{"formula": "(0001) face of beta-Si3N4 carrying 6.0 NH2 sites and 6.0 NH sites per nm²", "case": "band of the symmetric Si-O stretch of O bonded to C and Si (mixed with the Si-C stretch of CH2 bonded to C and Si; skeletal bend at Si bonded to C, N and two O; the higher in wavenumber of 2 such; one mode per cell) at the reacting site after the step N-H* + Si(nPr)(OMe)3 → N-Si(nPr)(OMe)2* + MeOH, 1.5 nm² cell", "xc": "GGA-PBEsol", "remark": "not checked against measurements; the product may have lower forms; rough, from few k-points", "sum of the two in-plane components of the infrared intensity per cell [km/mol]": 130}
{"formula": "zinc-blende CdTe", "case": "osmium substitutional on cadmium (Os_Cd), net spin 0 μB at charge +2 and 1 μB at charge +1", "xc": "DD-r2SCAN + one-dimensional multiphonon theory with HSE06 coupling", "remark": "such values missed their lab check badly, and real capture can be far faster", "σp (direct multiphonon, 300 K, q = +1) [cm²]": 7.9e-17}
{"formula": "a-In–Ga–Zn–O with cation ratio In:Ga:Zn = 2:1:3", "case": "O atom (of a hydroxyl; neighbours In at 2.12 Å (which has 4 O), In at 2.32 Å (5 O), In at 2.60 Å (6 O); H at 0.973 Å; 0.97 Å from the defect) at interstitial H (charge +1; as a hydroxyl; nearest metals In at 2.5 Å, In at 2.7 Å, In at 2.8 Å, Zn at 2.9 Å and Zn at 3.1 Å), 1 eV broadening, energy scale calibrated to ZnO's measured peak", "xc": "r2SCAN with a full core hole", "remark": "such values missed their lab check; a learned potential made the glass", "oxygen K-edge photoabsorption onset (defined by σ reaching 0.25 Mb) [eV]": 533.03, "spectral centroid Ec of the oxygen K-edge absorption in the range 528 to 548 eV [eV]": 538.88, "energy of the 1st of 2 peaks in the oxygen K-edge X-ray absorption spectrum [eV]": 535.1, "photon energy of O K-edge absorption peak 2 of 2 [eV]": 539.2}
{"formula": "Mo(110), with half a layer of O in threefold hollows (2×1)", "case": "band of the up-and-down vibration of H bonded to three Mo (mixed with the in-plane vibration of H bonded to three Mo; one mode per cell) at the reacting site after the step H2O → OH* + H* (H2O dissociates at a bond to H), 1.1 nm² cell", "xc": "rev-vdW-DF2", "remark": "such values missed their lab check in r2SCAN+rVV10; the product may have lower forms", "harmonic wavenumber [1/cm]": 1353}
{"formula": "wurtzite GaN", "sg": "No. 186", "case": "calcium–fluorine defect pair (Ca_Ga–F_i), charge -1, spin 1/2, about C1 symmetry, nucleus: Ga with 4 N at 1.93 to 1.95 Å, 4.5 Å from the atom with the most spin", "xc": "DD-PBE0 on HSE06 geometries", "remark": "the isotropic part lacks core polarization", "isotropic hyperfine parameter a(⁶⁹Ga) [MHz]": 14.7, "b(⁶⁹Ga) (axial hf term, A∥ = a + 2b) [MHz]": 5.92}
{"formula": "amorphous gallium zinc oxide with an atomic Ga:Zn ratio of 1:1", "case": "Ga atom (bonded to 4 O at 1.83 to 1.92 Å) (the higher in coupling of 2 such), defect-free, quenched sample 5", "xc": "LAK on r2SCAN geometries", "remark": "such values missed their lab check; a learned potential made the glass", "⁷¹Ga quadrupolar coupling constant C_Q [MHz]": 24.0}
{"formula": "AB-type thermal ALD process (A = RuCl4, B = Al(CH3CH(CH2)CH3)3) for RuAl on Al-terminated RuAl(100)", "case": "doses: 10 Pa for 2 s then 100 Pa for 10 s, with 5 s purges", "xc": "a mean-field microkinetic model on optB88-vdW//rev-vdW-DF2 (worse than guessing on published processes)", "remark": "this model missed its lab check; growth from the precursor alone may be false; unlimited, CVD-like growth from an endless supply of gas, off the film's composition, with solid C favoured; the co-reactant alone keeps depositing its own metal", "net areal density of Al atoms added per cycle at 300 °C [atoms/nm²]": 0.00, "net areal density of Ru atoms added per cycle at 300 °C [atoms/nm²]": 1.6}
{"formula": "HfO2", "sg": "No. 29", "case": "zirconium–oxygen defect pair (Zr_Hf–O_i), charge +1, spin 1/2, about C1 symmetry, nucleus: O with 1 O at 1.31 Å, 1 Hf at 2.14 Å and 1 Zr at 2.20 Å, part of the defect and with the most spin", "xc": "HSE06", "remark": "this charge is never the stable one; the electron may be partly the host's own", "¹⁷O A_iso [MHz]": -44.5, "¹⁷O anisotropic HFCC A_aniso (A∥ = A_iso + 2A_aniso) [MHz]": -89.6, "spin density integrated over the atom's Voronoi cell [electrons]": 0.492, "PAW-sphere s spin population of the atom [electrons]": 0.008, "net p-electron spin within the atom's projector augmented-wave sphere [electrons]": 0.426}
{"formula": "hydroxylated (0001) surface of hexagonal La2O3 with 10.0 OH groups per square nanometer", "case": "band of the bend of OH bonded to three La (mixed with the bend of OH bonded to Hf and two La; the 3rd highest in wavenumber of 3 such; 6 modes per cell) at the reacting site after the step O-H* + HfCl4 → O-HfCl3* + HCl, 1.2 nm² cell", "xc": "rev-vdW-DF2", "remark": "such values missed their lab check in r2SCAN+rVV10; one of several forms of this termination; the product may have lower forms; less sure, as it couples to atoms that were held", "intensity-weighted band center in the harmonic approximation [1/cm]": 497}
{"formula": "hydrogen-terminated silicon (100)-(2×1) with one hydrogen atom at each end of every dimer", "case": "band of the antisymmetric deformation of CH3 bonded to O (4 modes per cell) at the reacting site after the step Si-H* + SiPh(OMe)3 → Si-SiPh(OMe)2* + MeOH, 1.2 nm² cell", "xc": "r2SCAN+rVV10", "remark": "the product may have lower forms", "harmonic vibrational frequency of the band's lowest mode [1/cm]": 1469, "ν̃_harm of the band's highest-wavenumber component [1/cm]": 1490}
{"formula": "bare InP(110)", "case": "etch step SF6(g) → 2 F (each on 1 In) + SF4 (near the surface, with no covalent bond to it) (SF6 breaking its S-F bond), 1.47 nm² cell", "xc": "RPBE//r2SCAN+rVV10", "remark": "not checked against measurements", "reactant adsorption energy before reaction (negative means binding) [eV]": 0.19}
{"formula": "Ir(111), with a quarter layer of O in fcc hollows (2×2)", "case": "C atom (in C4H11NSi; bonded to 3 H and C; one of 2 alike) of reacted SiH3(NEt2) (split into C4H11NSi (on Ir and O), OH (with O from the slab, with no bond to the surface) and H (on Ir)), coverage 0.98 per nm²", "xc": "r2SCAN on r2SCAN+rVV10 geometries", "remark": "other products may be lower", "Bader effective charge of carbon in the ground state [e]": -0.02, "CLS_max − CLS_min for C 1s over like atoms (initial state) [eV]": 0.31}
{"formula": "beta-Ga2O3", "sg": "C2/m", "case": "Be on Ga's site next to S on O's site, charge 0, spin 1/2, on the Ga site with 4 O at a mean 1.84 Å and the O site with 3 Ga at a mean 1.91 Å, about Cs symmetry, nucleus: Be with 3 O at 1.61 to 1.62 Å and 1 S at 2.17 Å, part of the defect, 2.17 Å from the atom with the most spin", "xc": "r2SCAN on HSE06 geometries", "remark": "this charge is never the stable one", "isotropic hyperfine coupling constant for ⁹Be [MHz]": 2.26, "⁹Be anisotropic hyperfine parameter b (A∥ = a + 2b) [MHz]": -0.53, "e²qQ/h (⁹Be) [MHz]": 1.32, "spin density integrated over the atom's Voronoi cell [electrons]": 0.003}
{"formula": "MgAl2O4 in the amorphous state", "case": "one Kr atom, at one cell's bottleneck, in a ring of 5 Al, 1 Mg and 6 O atoms, centred 1.3 Å from the nearest atom of the undisturbed glass, closest contact Kr to O 2.50 Å, at the transition state", "xc": "r2SCAN+rVV10", "remark": "a learned potential made the glass; bonds of the glass change; a lower path may be missing", "q_Bader(Kr) [e]": -0.03, "maximum displacement magnitude among the glass matrix atoms [Å]": 1.31, "distortion energy of the glass matrix [eV]": 3.92, "strain energy not recovered on removing the gas [eV]": 0.26}
{"formula": "the transition state of the gas-phase reaction Al(CH3CH(CH3)O)(CH3)2 + SiF(OSiH3)3 → Al(CH3CH(CH3)O)(CH3)F + Si(CH3)(OSiH3)3", "case": "singlet path; second reactant: a molecular model of a fluoride; surface modeled: silica", "xc": "ωB97X-D3(BJ)", "length of the breaking Al–C bond [Å]": 2.05, "breaking-bond Al-C MBO": 0.65, "length of the breaking Si–F bond [Å]": 1.75, "breaking-bond Si-F MBO": 0.64, "forming Al–F bond length [Å]": 1.85, "BO_Mayer(Al–F) of the forming bond": 0.50}
{"formula": "monoclinic ZrO2", "case": "tantalum–hydrogen defect pair (Ta_Zr–H_i), charge +1, spin 1/2, about C1 symmetry", "xc": "r2SCAN on HSE06 geometries", "remark": "this charge is never the stable one", "combined contribution of all hydrogen atoms to the net spin magnetisation [electrons]": 0.02, "combined contribution of all oxygen atoms to the net spin magnetisation [electrons]": 0.24, "combined contribution of all tantalum atoms to the net spin magnetisation [electrons]": 0.61, "combined contribution of all zirconium atoms to the net spin magnetisation [electrons]": 0.13}